Computed values

Crystal & Space group & Functional & Lowest ω_opt(Γ) (< 0 if imaginary) [cm^-1] & Mean clamped-ion dielectric constant & Directionally averaged long-wavelength refractive index & Refractive index difference n_e − n_o \\
\hline
BeCu2Br4 & I-42m & GGA-PBEsol & 52.10 & 4.508 & 2.123 & -0.017 \\